With HSE06, we obtain for C on Al's site next to Ca on Al's site in alpha-Al2O3 in R-3c (charge -1, spin 1/2, about C1 symmetry, nucleus: O with 3 Al at 1.78 to 1.85 Å, 2.48 Å from the atom with the most spin) an isotropic ¹⁷O hyperfine coupling a of -15.8 MHz, an axial ¹⁷O hyperfine coupling b (A∥ = a + 2b) of -4.70 MHz, a quadrupole coupling eQVzz/h of ¹⁷O of 3.81 MHz, a field-gradient asymmetry η of 0.49, a net spin on the atom (in its Voronoi cell) of 0.028 electrons and a net s spin on the atom (in its PAW sphere) of 0.002 electrons.
Calculations on a pair made of a Ta substitutional on Zr and a Cl substitutional on O in monoclinic O2Zr in P21/c (charge 0, spin 1, on the O site with 3 Zr at a mean 2.09 Å, about C1 symmetry, nucleus: O with 3 Zr at 2.14 to 2.29 Å and 1 Ta at 2.22 Å, 2.22 Å from the atom with the most spin) with DD-PBE0 on HSE06 geometries yield an isotropic ¹⁷O hyperfine coupling a of 0.94 MHz, an axial ¹⁷O hyperfine coupling b (A∥ = a + 2b) of 1.90 MHz, a quadrupole coupling eQVzz/h of ¹⁷O of -1.79 MHz and a net spin on the atom (in its Voronoi cell) of 0.066 electrons.